DFT results

Calculations on Ca3SbN (Pm-3m) with AFQMC on cohesion (against r2SCAN+rVV10) yield an AFQMC correction to E<sub>coh</sub> of -0.36 eV/atom.
With AFQMC on cohesion (against r2SCAN), we obtain for cubic CaF<sub>2</sub> an AFQMC correction to E<sub>coh</sub> of -0.08 eV/atom.
Calculations on orthorhombic BeK<sub>2</sub>S<sub>2</sub> (Ibam, no. 72) with AFQMC on cohesion (against r2SCAN) yield an AFQMC correction to E<sub>coh</sub> of 0.00 eV/atom.
With AFQMC on cohesion (against r2SCAN), we obtain for Rb2AlHF4 (P4/mmm) an AFQMC correction to E<sub>coh</sub> of 0.00 eV/atom.
With AFQMC on cohesion (against r2SCAN), we obtain for rhombohedral Cs<sub>3</sub>H<sub>6</sub>In (R-3m, no. 166) an AFQMC correction to E<sub>coh</sub> of 0.01 eV/atom.
With AFQMC on cohesion (against r2SCAN), we obtain for orthorhombic AsCs<sub>3</sub> (Cmcm, no. 63) an AFQMC correction to E<sub>coh</sub> of 0.03 eV/atom.